{"compound": "FePt4Pd4", "space_group": "I4/mmm", "method": "DFT (LDA)", "density of states within about 0.2 eV of the Fermi level [states/eV per atom]": 1.157, "spin polarisation near the Fermi level [%]": -7.44, "largest spin moment on one atom [μB]": 3.151}
{"compound": "Ti3Ru2", "space_group": "P4/mmm", "method": "DFT (PBEsol)", "density of states within about 0.2 eV of the Fermi level [states/eV per atom]": 0.614, "shear modulus (Hill average) [GPa]": 98.18, "Young's modulus (Hill average) [GPa]": 252.3, "elastic constant C11 [GPa]": 388.6, "elastic constant C12 [GPa]": 108.7, "elastic constant C13 [GPa]": 115.9}
{"compound": "AuGa", "system": "(10-10)-cut slab, about 10 Å thick, with Si for the outermost Ga", "method": "hybrid DFT (HSE06)", "remark": "doubtful", "density of states within about 0.2 eV of the Fermi level [states/eV per atom]": 0.280}
{"compound": "FePt3", "space_group": "I4/mmm", "system": "(100) surface, 3.9 Å film", "method": "DFT (LDA)", "density of states within about 0.2 eV of the Fermi level [states/eV per atom]": 1.257, "spin polarisation near the Fermi level [%]": -39.57, "largest spin moment on one atom [μB]": 3.304}
{"compound": "Ru2CoNi2Al5", "space_group": "P4mm", "method": "OFR2", "density of states within about 0.2 eV of the Fermi level [states/eV per atom]": 0.389}
{"compound": "Fe2CoNi4", "space_group": "I4/mmm", "method": "DFT (r2SCAN)", "density of states within about 0.2 eV of the Fermi level [states/eV per atom]": 0.931, "spin polarisation near the Fermi level [%]": -69.07, "largest spin moment on one atom [μB]": 2.895}
{"compound": "Co", "space_group": "Fm-3m", "system": "(111) surface, 14.0 Å film", "method": "DFT (PBEsol)", "density of states within about 0.2 eV of the Fermi level [states/eV per atom]": 1.091, "spin polarisation near the Fermi level [%]": -72.33, "largest spin moment on one atom [μB]": 1.682, "orbital moment of the most magnetic element [μB]": 0.070}
{"compound": "HfZrS2Te2", "space_group": "C2/m", "method": "HSE06+D3(BJ)", "density of states within about 0.2 eV of the Fermi level [states/eV per atom]": 0.066}